DFT results

polar orthorhombic (Pca21) Hf0.5Zr0.5O2 with Ce on 12.5% of the cation sites, clamped to the polar phase's (001) plane at -2% biaxial strain, in its own lowest orientation, one quasi-random Hf14Zr14Ce4O64 cell; r2SCAN+rVV10; effective coordination number of Ce 6.7; mean bond length of Ce 2.266 Å; effective coordination number of Hf 6.7; mean bond length of Hf 2.134 Å; effective coordination number of Zr 6.7; mean bond length of Zr 2.145 Å